DFT (r2SCAN) predicts that the Hf-Ni-Pt compound Hf₂NiPt₅ in Pbam has a small-sphere absorption in water over the 400–700 nm range of 7.1 μm²/μm³ and a small-sphere absorption in water over the 700–1350 nm range of 1.4 μm²/μm³. DFT (r2SCAN) gives the 119Sn Mössbauer spectrum of La-Ni-Cu-Sn compound La₂NiCu₃Sn₄ in P-4m2 a site-averaged isomer shift δIS (CaSnO₃ or SnO₂ reference) of 1.81 mm/s.